Zn2In2O5, sheet by HSE06@PBE => valence band maximum below the vacuum level 9.4 eV
PbS (lead sulphide), 2D sheet by HSE06@PBE => valence band maximum below the vacuum level 4.9 eV
ordered Hf<sub>0.5</sub>Ti<sub>0.5</sub>S<sub>2</sub>, 2D sheet, fixed HfTiSe<sub>4</sub> cell by HSE06 => valence band maximum below the vacuum level 7.0 eV
ScTeCl, sheet, on the lattice of GaTeCl by LDA => valence band maximum below the vacuum level 7.3 eV
SnSe<sub>2</sub> (tin(IV) selenide), 2D sheet by HSE06@PBE => valence band maximum below the vacuum level 6.5 eV
ordered CdCl<sub>0.5</sub>Br<sub>1.5</sub>, 2D sheet by PBEsol => valence band maximum below the vacuum level 7.2 eV
TaNbSe2S2I4, sheet, +1.5% uniaxial strain in its plane, at right angles to a shortest lattice vector by PBE => valence band maximum below the vacuum level 5.0 eV
PbO (lead monoxide), 2D sheet, +2.4% in-plane uniaxial strain perpendicular to the shortest lattice vector, other dimensions fixed by r2SCAN => valence band maximum below the vacuum level 5.0 eV
HfTiO6, sheet by HSE06 (remark: doubtful) => valence band maximum below the vacuum level 9.3 eV
ordered MoS<sub>1.5</sub>Se<sub>0.5</sub>, 2D sheet, -1.2% in-plane biaxial strain by MS2 (remark: doubtful) => valence band maximum below the vacuum level 6.1 eV
GaSe (gallium(II) selenide), 2D sheet by PBE => valence band maximum below the vacuum level 5.8 eV
ordered Ge<sub>2</sub>PBr<sub>0.5</sub>Cl<sub>0.5</sub>, 2D sheet by LDA (remark: doubtful) => valence band maximum below the vacuum level 5.6 eV
CuBrCl, 2D sheet by PBE+U => valence band maximum below the vacuum level 6.7 eV
ordered Sn<sub>0.5</sub>Ge<sub>0.5</sub>Bi<sub>2</sub>Se<sub>4</sub>, 2D sheet by r2SCAN+rVV10 (remark: doubtful) => valence band maximum below the vacuum level 5.8 eV
ordered AlSe<sub>0.5</sub>S<sub>0.5</sub>, 2D sheet, +3% in-plane biaxial strain by HSE06@PBE (remark: doubtful) => valence band maximum below the vacuum level 6.4 eV
ordered W<sub>0.5</sub>Mo<sub>0.5</sub>S<sub>2</sub>, 2D sheet, -0.5% in-plane biaxial strain by PBE => valence band maximum below the vacuum level 5.8 eV
Mo2Te3S, sheet by PBE+SOC (remark: doubtful) => valence band maximum below the vacuum level 5.1 eV
Bi4S3Se3, sheet by LDA => valence band maximum below the vacuum level 6.3 eV
InScS<sub>3</sub>, 2D sheet by PBE+D3(BJ) => valence band maximum below the vacuum level 6.5 eV
AuBr (gold monobromide), 2D sheet, +3% in-plane uniaxial strain perpendicular to the shortest lattice vector by PBEsol => valence band maximum below the vacuum level 5.3 eV
GeBiInTe<sub>4</sub>, 2D sheet, -1.2% uniaxial strain along the shortest lattice vector by PBE (remark: doubtful: the cells may differ in a second way, such as a distortion that only some of them made, so their differences needn't come from the stated change) => valence band maximum below the vacuum level 5.2 eV
GeS (germanium monosulfide), 2D sheet by HSE06 => valence band maximum below the vacuum level 4.8 eV
ordered Sn<sub>0.75</sub>Ge<sub>0.25</sub>S<sub>0.25</sub>Se<sub>1.75</sub>, 2D sheet, +2% in-plane biaxial strain by PBEsol (remark: doubtful) => valence band maximum below the vacuum level 6.1 eV
ordered In<sub>0.5</sub>Ga<sub>0.5</sub>Se, 2D sheet by HSE06@PBE (remark: doubtful) => valence band maximum below the vacuum level 6.3 eV
ordered ZrSe<sub>1.5</sub>S<sub>1.5</sub>, 2D sheet, -1% in-plane biaxial strain by LDA (remark: doubtful) => valence band maximum below the vacuum level 5.2 eV
SnZnO<sub>2</sub>, 2D sheet by PBEsol+D3(BJ) (remark: doubtful) => valence band maximum below the vacuum level 6.3 eV
Bi<sub>2</sub>Te<sub>3</sub> (bismuth(III) telluride), 2D sheet, +1% uniaxial strain along the shortest lattice vector by RPBE+D3 => valence band maximum below the vacuum level 5.3 eV
ordered ZrSe<sub>1.5</sub>S<sub>0.5</sub>, 2D sheet, fixed Pt<sub>2</sub>Se<sub>3</sub>S cell by PBEsol => valence band maximum below the vacuum level 5.5 eV
WS<sub>2</sub> (tungsten disulphide), 2D sheet, +1.6% in-plane uniaxial strain perpendicular to the shortest lattice vector by HSE06@PBE => valence band maximum below the vacuum level 5.9 eV
WTe2, sheet, -1.6% uniaxial strain in its plane, at right angles to a shortest lattice vector by r2SCAN+rVV10 => valence band maximum below the vacuum level 4.9 eV
ordered Sn<sub>0.5</sub>Ge<sub>0.5</sub>Sb<sub>2</sub>Te<sub>4</sub>, 2D sheet, +1% in-plane biaxial strain by LDA => valence band maximum below the vacuum level 4.9 eV
GeTe (germanium monotelluride), 2D sheet by rSCAN => valence band maximum below the vacuum level 4.4 eV